When the (1 0 0) facet of Tl5BiSe4 [C2/m, monoclinic] (8.4 Å thick film) is calculated with TASK, the IP is 4.24 eV.
We ran HSE06 on SrSc2Te4 [P2_1/m, monoclinic] and found that its calculated maximum gap around the Fermi energy is 0.776 eV and its calculated gap between the highest occupied and lowest unoccupied levels is 0.776 eV.